DFT results

| Compound | Space group | System | Functional | Remark | Result |
|---|---|---|---|---|---|
| iodine-assisted abstraction CH3OH* + I* → CH3O* + HI* on Mo(110) precovered with 5.3 I per nm² | - | A = 1.12 nm² | rev-vdW-DF2 | the layer rearranges into a higher form than its reference, and a lower one may exist | O-H distance in the transition state (breaking bond) 2.01 Å; H-I distance in the transition state (forming bond) 1.66 Å; magnitude of the transition state's imaginary frequency (rigid slab) 392 cm-1; net Bader charge on the adsorbate in the transition state -0.60 e; zero-point correction to the forward barrier -0.15 eV |
| C1 N1 Ti2 | I41/amd, #141 | vacancy-assisted Be migration, atomically ordered alloy, impurity substituting for titanium and paired with a vacant titanium site | r2SCAN meta-GGA | this method missed its lab check | activation energy of diffusion at a fixed vacancy concentration 3.40 eV |
| clean amorphous HfO2 | - | surface Hf atom (bonded to 5 O, and to Cl of the adsorbate; 1.7 Å below the adsorbate-free surface's top heavy atom) beside reacted HCl (split into Cl (on Hf) and H (on O)), at a coverage of 0.84/nm² | r2SCAN on r2SCAN+rVV10 geometries | one small patch, and a learned potential made the glass; other products may be lower | Bader charge of Hf (ground state) 2.60 e; Bader charge of Hf (with the core hole, counting its charge) 2.71 e |
| Si2N2O | Cmc21 | Al on Si's site next to Al on Si's site, charge -1, spin 1/2, about C1 symmetry, nucleus: Al with 1 O at 1.70 Å and 3 N at 1.81 to 1.88 Å, part of the defect, 1.88 Å from the atom with the most spin | PBEsol on HSE06 geometries | the isotropic part lacks core polarization | isotropic ²⁷Al hyperfine coupling a -18.5 MHz; axial ²⁷Al hyperfine coupling b (A∥ = a + 2b) 0.66 MHz |
| missing Ge atom close to the GeO2/Ge(001) heterointerface | - | site with 4 bonded Ge neighbours, 2.1 Å into Ge from interface 1 | r2SCAN meta-GGA | one site in one model; one charge is only metastable; includes a wider rearrangement of the stack; its rebonding leaves an atom further out short of a bond; not converged with the cell's size; the same calculation in HSE06 missed its lab check | transition level above valence band of Ge (-3/-4) 0.40 eV |
| CH2OH adsorbed on Rh(111) precovered with 1.3 hfac per nm² | - | 1.57 nm² cell, hfac: hexafluoroacetylacetonate | optB88-vdW//rev-vdW-DF2 | the same calculation in rev-vdW-DF2 missed its lab check on clean surfaces; the clean surface's cell may differ in width | change in adsorption energy from the clean surface (positive if weaker) -0.38 eV |
| SiF3–N(CH3)SiH3 + H2O (aqueous Si–N cleavage assisted by H3PO4, SiCN cluster model) | - | extra explicit waters: 3, etchant: 1 M, mechanism: associative | ωB97M-V/SMD//B3LYP-D4 | this method missed its lab check | electronic energy of the reactant complex relative to the separated reactants -32.7 kJ/mol; electronic energy of the first transition state relative to the separated reactants (Si-O forms) -31.9 kJ/mol; electronic energy of the first intermediate relative to the separated reactants (adduct) -46.5 kJ/mol; electronic energy of the second transition state relative to the separated reactants (2 H transfers) -28.4 kJ/mol; electronic energy of the second intermediate relative to the separated reactants (adduct) -91.1 kJ/mol; electronic energy of the third transition state relative to the separated reactants (Si-O forms) -77.3 kJ/mol |
| amorphous SiO2 with a surface OH density of 4.1 nm⁻² | - | band of the symmetric Si-O stretch of OH bonded to Si (mixed with the Si-O stretch of OH bonded to Si; bend of OH bonded to Si; one mode per cell) at the reacting site before the step O-H* + SiMe3Cl → O-SiMe3* + HCl, simulation cell of 1.5 nm² | rev-vdW-DF2 | one small patch, and a learned potential made the glass | mean length of the stretching bonds 1.624 Å |
| transition state of the gas-phase reaction Hf(CH3CH(CH3)O)4 + SiH3NHSiH3 → Hf(CH3CH(CH3)O)3(N(SiH3)2) + CH3CH(CH3)OH | - | singlet path; second reactant: a molecular model of an imide bridge; surface modeled: silicon nitride | ωB97X-D3(BJ) | - | magnitude of the imaginary frequency 910 cm-1; total Hirshfeld charge on the first reactant's atoms 0.17 e |
| HCl-adsorbed MgO(100) (surface density 8.5 HCl nm⁻², no preadsorbed species) | - | removal of one surface atom as MgCl2(g), cell area 1.41 nm² | r2SCAN+rVV10 | not checked against measurements; a rebuilt layer, which a real surface needn't reach; an upper bound | removal energy (at the easiest site found, with any ligands taken from the surface) 3.16 eV |
| the reaction cyclo[C(CO)CHCHCHCH]* + O* → cyclo[C(CO)CCHCHCH]* + OH* on Pt(111) | - | - | RPBE//rev-vdW-DF2 | not checked against measurements | reaction energy (each species adsorbed separately) 0.43 eV |
| (2×1)-reconstructed Si(100) surface with each dimer atom capped by one F | - | Sn atom (bonded to 4 N) of intact adsorbed Sn(NMe2)4, at a coverage of 0.85/nm² | r2SCAN on r2SCAN+rVV10 geometries | at best metastable, as a reacted form is lower | Bader charge of Sn (ground state) 2.06 e |
| Al1 Os1 | Pm-3m, #221 | V_Os–P complex, P with 7 Os and 4 Al neighbors, one Al leaving its site to form the antisite Al_Os, incl. vacancy formation, μ_P from PH3 consumed and H2 released, μ_Os from pure Os | PBEsol on rescaled r2SCAN geometries | not checked against measurements | solution energy (without zero-point energy) 0.02 eV; solution energy (with zero-point energy from r2SCAN) -0.16 eV |
| pristine In0.5Ga0.5As (110) facet | - | Cl atom (bonded to In of the surface) of reacted Cl2 (split into Cl (on In) and Cl (on As)), at a coverage of 0.69/nm² | HSE06 ΔSCF on r2SCAN+rVV10 geometries | its lab check passed, but had no case like this; the alloy is an ordered stand-in; other products may be lower | core-level Cl 2p3/2 binding energy (from the vacuum level of the adsorbate-free surface, calibrated to one measured line) 202.44 eV |
| monoclinic zirconium oxide | P21/c, #14 | Si_Zr–Sr_Zr, charge -1, spin 1/2, about C1 symmetry, nucleus: Zr with 7 O at 2.07 to 2.28 Å, 2.17 Å from the atom with the most spin | r2SCAN on HSE06 geometries | this charge is never the stable one; the isotropic part lacks core polarization; in a test radical the isotropic part was over 25% off the all-electron value | axial ⁹¹Zr hyperfine coupling b (A∥ = a + 2b) -1.61 MHz |
| exit-channel complex of the gas-phase MoOCl3 + SiH2Cl2 → MoO(SiHCl2)Cl2 + HCl silylation | - | doublet state | r2SCAN-D4//ωB97X-D3(BJ) | not checked against measurements | enthalpy at 298 K relative to the separated reactants 51.4 kJ/mol |
| zinc-blende Si0.5Ge0.5 | - | P_Ge–V_Si, an ordered alloy, charge -1, C3v symmetry, local vibrational mode: the only one, 2-fold degenerate | r2SCAN meta-GGA | the ground state's spin is unsure; another spin is lower in r2SCAN | harmonic wavenumber 436 cm-1; harmonic wavenumber (64-site cell, one k-point) 436 cm-1 |
| product complex of the gas-phase ligand exchange In(CH3)3 + Al(N(CH3)2)3 → In(N(CH3)2)(CH3)2 + Al(N(CH3)2)2(CH3) | - | S = 0 | ωB97M-V//ωB97X-D3(BJ) | not checked against measurements | enthalpy at 298 K relative to the separated reactants -181.2 kJ/mol |
| amorphous In-Ga-Zn oxide (In:Ga:Zn = 1:4:1) | - | O atom (bonded to 1 In, 1 Ga and 1 Zn; 3.38 Å from the defect) at interstitial H (charge -1; as a hydroxyl; nearest metals Ga at 2.5 Å, In at 2.7 Å, In at 2.8 Å, In at 3.2 Å and Ga at 3.2 Å) | r2SCAN meta-GGA | such values missed their lab check; a learned potential made the glass; metals trap two of the electrons, and in HSE06 such forms are almost never as stable as charge +1 | quadrupole coupling C_Q of ¹⁷O 4.79 MHz; field-gradient asymmetry η 0.35 |
| the aqueous oxidation of the Si-Ge bond of SiH2(OH)-GeH3 (a cluster model of SiGe) by peracetic acid with HF | - | 3 further explicit waters, etchant at 1 mol/L, its parts already together, multistep oxidation | ωB97M-V/SMD//B3LYP-D4 | this method missed its lab check; the change with temperature is unreliable; ωB97M-V's barriers for Ge and SiGe are far above those from measured etch rates | Gibbs energy barrier at 80 °C (largest rise from the reactants or any minimum reached first) 91.5 kJ/mol; log10 of the Eyring rate per bond in s⁻¹ (80 °C, 1 mol/L of preassociated etchant) -0.7 |
| amorphous InGaZnO4 cooled from the melt at 3 K/ps | - | O atom (of a hydroxyl; neighbours Zn at 1.90 Å (which has 4 O), Zn at 1.95 Å (4 O), Zn at 2.03 Å (5 O); H at 1.032 Å; 1.03 Å from the defect) at interstitial H (charge +1; as a hydroxyl; nearest metals Zn at 2.3 Å, Zn at 2.4 Å, Zn at 2.5 Å, Ga at 2.6 Å and In at 2.9 Å) | r2SCAN meta-GGA | not checked against measurements; a learned potential made the glass; includes a lasting rearrangement of the glass; without the cell's charged background, about 0.2 eV higher per unit of positive charge; with the core hole its sign may differ | initial-state O 1s binding-energy shift (relative to its element's mean in the defect-free film) 0.60 eV; initial-state O 1s binding-energy shift (relative to the same atom without the defect) 0.97 eV |
| clean Si(001)-2×1, with its top layer of P | - | neutral N atom on Si's site, 2.36 nm² cell | r2SCAN+rVV10 | this method missed its lab check; includes a rearrangement of the surface; the dopant has lost some of that site's bonds | segregation energy from the ninth atomic layer to the second atomic layer (negative if favourable) -0.02 eV; segregation energy from the ninth atomic layer to the third atomic layer (between the dimer rows) (negative if favourable) 0.34 eV |
| zinc(II) oxide | - | Ag_Zn–N_O, charge -1, spin 1/2, about C3v symmetry, nucleus: Zn with 1 N at 1.92 Å and 3 O at 1.99 to 2.02 Å, 1.92 Å from the atom with the most spin, mean of 3 alike | HSE06 hybrid DFT | the isotropic part lacks core polarization | isotropic ⁶⁷Zn hyperfine coupling a -19.8 MHz; axial ⁶⁷Zn hyperfine coupling b (A∥ = a + 2b) -1.84 MHz |
| TaN | P-6m2 | free-standing 1.3 nm thick (0001) film, 9 atomic layers, both faces Ta-terminated, with 6.7 F atoms/nm² adsorbed in an ordered layer on the top face, 300 K, current along [1-100] | PBEsol + non-self-consistent spin-orbit coupling on rescaled r2SCAN geometries | not checked against measurements; a slightly lower magnetic state may exist | ballistic conductance per width 4.67 G₀/nm; ballistic conductance per cross-sectional area 0.280 ×10¹⁵ S/m²; ratio to the bulk's ballistic conductance per area 14.8; ratio to the bulk's conductivity (at the same constant relaxation time) 14.0 |
| In-Ga-Zn oxide (amorphous, 1:2:1 metal atomic ratio) | - | In atom (bonded to 5 O; 3.59 Å from the defect) at an O vacancy holding two H (charge 0; as two H on metals; the missing O was bonded to 2 Ga and 1 Zn; nearest metals Ga at 1.7 Å, Zn at 2.6 Å, Ga at 2.6 Å, Ga at 3.1 Å and Ga at 3.1 Å) | r2SCAN meta-GGA | not checked against measurements; a learned potential made the glass; includes a lasting rearrangement of the glass; with the core hole its sign may differ | initial-state In 1s binding-energy shift (relative to its element's mean in the defect-free film) -0.36 eV; initial-state In 1s binding-energy shift (relative to the same atom without the defect) 0.06 eV |
| Pd(111) with 1.0×10¹⁴ Br/cm² on its terrace | - | etch step *Pd + *Br → PdBr(g) (the Pd is an adatom, and takes Br from the terrace), cell area 1.05 nm² | r2SCAN+rVV10 | r2SCAN+rVV10's magnetism here may be an artefact | Pd-Br distance at the transition state (a bond that the reaction forms) 3.39 Å; Pd-Br distance at the transition state (a bond that the reaction breaks, shortest of 3) 2.55 Å; Pd-Br distance at the transition state (a bond that the reaction breaks, longest of 3) 2.61 Å; lower bound on the transition state's imaginary frequency 41 cm-1 |
| gallium vacancy near the heterointerface of pseudomorphic Al0.5Ga0.5N grown on GaN(0001) | - | depth 3.6 Å in GaN, interface 1 = Ga-polar (0001) GaN meeting Al0.5Ga0.5N, 4 N nearest neighbours | HSE06 hybrid DFT | one site in one model; this method missed its lab check | transition level above valence band of GaN (0/-1) 1.38 eV; transition level below conduction band of GaN (0/-1) 1.83 eV; transition level above valence band of Al0.5Ga0.5N (0/-1) 1.81 eV; transition level below conduction band of Al0.5Ga0.5N (0/-1) 2.34 eV; transition level above valence band of GaN (-1/-2) 1.81 eV; transition level below conduction band of GaN (-1/-2) 1.40 eV |
| the transition state in the aqueous cleavage of the Hf-O bond of Hf(OH)3-OHf(OH)3 (a cluster model of HfO2) by water | - | 2 further explicit waters, in pure water, hydrolysis; at this point: Hf-O breaks | ωB97M-V/SMD//B3LYP-D4 | - | Hf-O Wiberg bond order (bond to the leaving group) 0.06; intrinsic atomic orbital charge on the central Hf 1.78 e; intrinsic atomic orbital charge on the leaving O -0.86 e |
| wurtzite-structure AlN with 6.25% cation-site occupancy by zirconium and 2.08% charge-compensating metal-site vacancies | - | (0001) layer, 0% biaxial strain, one quasi-random Al44Zr3N48 structure, lowest polarization-inversion path found with no constraint on the path, 48 formula units | DFT (PBEsol) | not checked against measurements | switching barrier 78.9 meV per formula unit |
| bare TiN(100) | - | C atom (in C2H6In; bonded to 3 H and In; one of 2 alike) of the adsorbed product of the step InMe3 → InMe2* + Me*, coverage 0.86 per nm² | r2SCAN ΔSCF on r2SCAN+rVV10 geometries | its lab check passed, but had no case like this; the product may have lower forms | core-level C 1s binding energy (from the Fermi level, calibrated to one measured line) 283.76 eV |
| beta-trisilicon tetranitride | - | C_Si–Ti_Si, net magnetization 0 μB (q = 0), 1 μB (q = -1), metastable geometry for q = 0 | HSE06 hybrid DFT | - | transition level above valence band (0/-1) 3.09 eV; transition level below conduction band (0/-1) 2.68 eV |
| initially unpassivated InP(110) with fluorine adsorbed to an areal density of 2.7 atoms/nm² | - | removal of one surface atom as PF3(g), cell area 1.47 nm² | r2SCAN+rVV10 | not checked against measurements; a rebuilt layer, which a real surface needn't reach; an upper bound | removal energy (at the easiest site found, with any ligands taken from the surface) 1.53 eV |